Calculated properties

When ZrPt3 (Pm-3m) is measured, a = 3.99 Å. L12 ZrPt3 (Pm-3m, No. 221) was studied in GGA-PBEsol, where its cell length a equals 3.997 angstrom.
Within rev-vdW-DF2//r2SCAN+rVV10, MoO2Cl2 adsorbed on a full inhibitor layer of trimethoxy(propyl)silane (bound by Si(nPr)(OMe)3 + H* → SiC5H13O2* + CH4O; 1.8 per nm²) on TiN(111), with a full layer of O in the places of the next N, and H on one O in three (1.62 nm² cell) (remark: not checked against measurements; the adsorbed precursor is ionized, so this holds only at about one per cell) is found to have a molecular ΔE_ads (negative for binding) of -0.66 eV.
Within r2SCAN-D4//PBE0-D3(BJ), the gas-phase reaction Al(CH2CHCH2)(N(CH3)2)2 → Al(CH2CHCH)(N(CH3)2) + HN(CH3)2 (remark: the same calculation in ωB97M-V missed its lab check on main-group barriers; the saddle lies below the separated products) is found to have a transition-state enthalpy relative to reactants at 298 K, one step of 138.4 kJ/mol.
Within r²SCAN, CoSi2 (Fm-3m, No. 225) (CaF2-type, under pure shear stress on (001) along [100]) is found to have a bond length d of the most stretched Si–Si pair at a shear strain of 0% of 2.656 angstrom, a bond length d of the most stretched Si–Si pair at a shear strain of 1.4% of 2.681 angstrom, a bond length d of the most stretched Si–Si pair at a shear strain of 3.5% of 2.724 angstrom and a bond length d of the most stretched Si–Si pair at a shear strain of 7% of 2.821 angstrom.
The reaction Y* + NbCl5(g) → [1 Nb in Y's place, with 2 Cl adsorbed]* + YCl3(g) at a top Y atom (originally bonded to 5 O) on adsorbate-free Y2O3(111) (bixbyite) (surface area of 1.94 nm² per cell) was studied in ωB97M-V//r2SCAN+rVV10 (remark: not checked against measurements), where its conversion-step reaction energy (negative = exothermic) equals -5.29 eV.
N_O in amorphous In-Zn oxide (In:Zn = 1:3) (at an O site with original bond lengths of 1.93, 2.02 and 2.03 Å (Zn–O) and 2.11 Å (In–O)) was studied in HISS (remark: a learned potential made the glass; not checked against measurements, and a related check on crystals missed; one site in one model), where its transition level (1+/1-) below E_c equals 1.17 eV and its transition level (1+/1-) above E_v equals 1.80 eV.
polar o-ZrO2 with 18.8% of the cations replaced by Dy and 4.69% of the O sites left vacant as compensation (fully relaxed, single Zr26Dy6O61 SQS) was studied in GGA-PBEsol (remark: not checked against measurements; the polar phase is strongly distorted; a more distorted form of the stress-free polar phase is lower), where its cell length a equals 5.231 angstrom, its lattice parameter b equals 5.120 angstrom and its lattice constant c equals 5.155 angstrom.
Ruthenium replacing zinc in ZnTe (F-43m, No. 216) was studied in r2SCAN+rVV10 with HSE06 band edges, where its lowest stable charge state equals -1 e.